formula	case	theory	remark	result
initially clean monoclinic HfO₂(-111) with 0.8 S per nm² substituted for O	recoil ejection of Hf from the surface, kick along the outward normal to the Hf atom, which has 5 Hf-O and 1 Hf-S bonds to the surface and lies 1.13 Å below the highest atom, 1.31 nm² cell at 0 K, one trajectory after a recoil of 17.93 eV, the departing fragment being the kicked atoms with any ligands that hung on them, less any that have broken away	r2SCAN molecular dynamics	-	force pulling the departing fragment back (at 129.43 fs) 0.71 eV/Å; force pulling the departing fragment back (at 170.8 fs) 2.34 eV/Å; force pulling the departing fragment back (at 231.33 fs) -1.89 eV/Å; force pulling the departing fragment back (at 284.56 fs) -2.28 eV/Å
N-modified Mo(110) (7.2 N nm⁻² added to the bare surface)	recoil ejection of MoN from the surface, 16.71 eV outward recoil normal to the surface applied to all of MoN including shared ligands, one trajectory, 10 Mo-Mo, 1 Mo-N, 2 N-Mo bonds to the surface, Mo 1.01 Å below the highest atom, A = 0.84 nm², T = 0 K, fragment tracked as kicked atoms plus retained ligands, lost pieces excluded	r2SCAN molecular dynamics	-	force pulling the departing fragment back (at 92.17 fs) 4.11 eV/Å; force pulling the departing fragment back (at 111.72 fs) 3.89 eV/Å; force pulling the departing fragment back (at 132.5 fs) -2.71 eV/Å; force pulling the departing fragment back (at 151.83 fs) 5.17 eV/Å
bare m-WO₃(001) surface	recoil ejection of WO from the surface, one trajectory at 0 K in a 1.08 nm² cell, WO recoiling as a unit along the outward normal with 13.67 eV, with 5 W-O bonds to the surface and W 1.65 Å under the highest atom, departing fragment: kicked atoms with clinging ligands, less any broken away	r2SCAN molecular dynamics	may be off, as the trajectory didn't conserve energy well	force pulling the departing fragment back (at 179.51 fs) -1.69 eV/Å; force pulling the departing fragment back (at 218.5 fs) 1.41 eV/Å; force pulling the departing fragment back (at 260.5 fs) 0.51 eV/Å; force pulling the departing fragment back (at 311.5 fs) -0.76 eV/Å; force pulling the departing fragment back (at 356.5 fs) 0.69 eV/Å
hydroxylated α-Al2O3(0001), with 15.3 bridging OH per nm², then modified (OH replaced by Cl: 15.3 per nm²)	recoil ejection of Al2Cl5 from the surface, kick along the outward normal to the group Al2Cl5 as a whole, which has 2 Al-Cl bonds to the surface and whose Al lies 1.71 Å below the highest atom, 1.37 nm² cell at 0 K, one trajectory after a recoil of 3.395 eV, the departing fragment being the kicked atoms with any ligands that hung on them, less any that have broken away	r2SCAN molecular dynamics	-	force pulling the departing fragment back (at 32.04 fs) 1.02 eV/Å; force pulling the departing fragment back (at 65.04 fs) 0.68 eV/Å; force pulling the departing fragment back (at 98.04 fs) 0.63 eV/Å; force pulling the departing fragment back (at 137.04 fs) 0.43 eV/Å; force pulling the departing fragment back (at 176.04 fs) 0.63 eV/Å; force pulling the departing fragment back (at 218.04 fs) 0.53 eV/Å